| Crystal | System | Functional | Closest Si(ads)–Ir(surf) contact [Å] | Minimum Si-Si bond length between adsorbate and surface [Å] |
|---|---|---|---|---|
| atomic Si adsorbed on Ir(111) precovered with 7.8 Si per nm² | 1.03 nm² cell | rev-vdW-DF2 | 2.44 | 2.63 |